DFT-r2SCAN gives intermetallic TcRh₄Ga₅ in C2/m, No. 12 an energy of formation of -0.63 eV/atom.

r²SCAN+rVV10 gives WRe2Ni2 in Cmcm an energy of formation of 0.01 eV/atom.

DFT-PBE gives LaSb(BO3)2 in P-1 an energy of formation of -2.43 eV/atom.

DFT-r2SCAN predicts that intermetallic Ba₂MnPb₂ in Ibam, No. 72 has an energy of formation of -0.49 eV/atom.

DFT-PBE gives SrLaTe2 in R-3m an energy of formation of -1.63 eV/atom.

r²SCANh predicts that lutetium magnesium titanium oxide (Lu₂MgTiO₆) in Cm, No. 8 has an energy of formation of -3.56 eV/atom.

DFT-r2SCAN predicts that lithium iron fluoride (Li₂FeF₄) in P1̄, No. 2 has an energy of formation of -2.79 eV/atom.

DFT-r2SCAN predicts that ytterbium aluminum silicide (Yb₂AlSi₂) in P4/mbm, No. 127 has an energy of formation of -0.65 eV/atom.